| Formula | Space group | Case | Functional | Remark | Result |
|---|---|---|---|---|---|
| C dangling bond (three Si back bonds) near the interface of SiO2 with the polar faces of 4H-SiC | - | 0.8 Å into the 4H-SiC from interface 2, the C face, (000-1), of 4H-SiC against SiO2, total charge +1, reaction: among the atoms of C-H + H on an anion, a step that breaks O-H and forms C-H | r²SCAN | one path at one site in one model; a more direct path may be much lower; the same calculation in HSE06 missed its lab check | E_TS relative to neutral dangling bond + H2(g) + hole at 4H-SiC VBM -0.97 eV |
| Al2O3/Si(001) interface with a nearby oxygen vacancy | - | 1.0 Å into the amorphous Al2O3 from interface 2, the lower (001) face of Si against Al2O3, at a site bonded to 2 Al + 1 Si | TASK | one site in one model; a nearby site is lower; a lower state of another sort isn't counted; a lower structure may be missing; the same calculation in HSE06 missed its lab check | defect effective U parameter centered on charge state +1 -0.65 eV |
| trigonal YOF | - | Ca_Y defect | HSE | this charge state isn't settled | d_NN(Ca–F) at q = +3 2.16 Å; calcium displacement from the lattice site in the +3 charge state 0.60 Å |
| fluorinated (10-10)-oriented wurtzite ZnO, fluorine areal density 11.9×10¹⁴ cm⁻² | - | ligand transfer F* + SiH4 → H* + SiH3F, which hands H to a top Zn atom (originally bonded to 4 F and 1 O), 1.34 nm² cell | transition-state theory on ωB97M-V//r²SCAN+rVV10 | r2SCAN+rVV10 missed its lab check on barriers; the surface is metastable, as it has a lower form | log10 of the rate of passing over the activation barrier in s⁻¹ per available site, gas reactant at 1 Torr, 150 °C -3.1; log10 of the rate of passing over the activation barrier in s⁻¹ per available site, gas reactant at 1 Torr, 250 °C -2.1; log10 of the rate of passing over the activation barrier in s⁻¹ per available site, gas reactant at 1 Torr, 350 °C -1.3; log10 k (k in s⁻¹) at 150 °C, starting from the adsorbed state 3.2; log10 k (k in s⁻¹) at 250 °C, starting from the adsorbed state 4.8; log10 k (k in s⁻¹) at 350 °C, starting from the adsorbed state 5.9 |
| OH-terminated amorphous SiO2 (4.1 OH nm⁻²) | - | C atom (in a molecule with no bond to the surface; bonded to 3 H and C; one of 2 alike) of intact adsorbed Hf(MeCp)2Me(OMe), coverage 0.69 per nm² | HSE06 ΔSCF on r²SCAN+rVV10 geometries | not checked against measurements; one small patch, and a learned potential made the glass; the surface is metastable, as it has a lower form | core-level C 1s binding-energy shift (relative to C bonded to 3 H and C in gaseous Hf(MeCp)2Me(OMe)) -0.07 eV |
| (112) symmetric tilt grain boundary about the [1-10] axis in θ-CuAl2, with Sn replacing Cu | - | 1.21 solute atoms per nm² | LAK + Landauer transport | the same calculation in r2SCAN missed its lab check on pure metals' clean boundaries; may include another fault beside the boundary; a lower structure may exist; may not be converged | Δγ_GB (specific resistance change from the clean GB) 0.066 fΩ m²; ASR (area-specific resistance) 0.678 fΩ m²; mean electron reflectivity 39.8 %; area-normalised Landauer conductance, G/A 0.5866 ×10¹⁵ S/m² |
| Si | Fd-3m, cubic | Ta_i at the Frank partial (vacancy type), Burgers vector 1/3⟨111⟩, line along ⟨110⟩, fault plane (111), core structure: 5/7 ring, with every atom fourfold, one defect per 15.4 Å of line | HSE06 on r²SCAN geometries | not checked against measurements | ground-state charge of the core-segregated defect with E_F at the middle of the band gap 0.00 e; thermodynamically stable defect charge state in bulk, midgap Fermi level 0.00 e; charge transition level ε(+1/0) at the dislocation core, relative to the bulk VBM 0.52 eV; charge transition level ε(0/-1) at the dislocation core, relative to the bulk VBM 0.62 eV; ε(+2/+1) − E_VBM in the bulk 0.38 eV; ε(+1/0) − E_VBM in the bulk 0.55 eV |
| interstitial Co in organosilicate glass (SiCOH) with CH2 making up a quarter of the inter-silicon bridges | - | mean over cells' lowest sites | PBEsol on r²SCAN geometries | not checked against measurements; the glass is a bond-switching model | (+2/+1) CTL above the VBM 0.44 eV; (+1/0) CTL above the VBM 2.67 eV; (0/−1) CTL above the VBM 3.57 eV |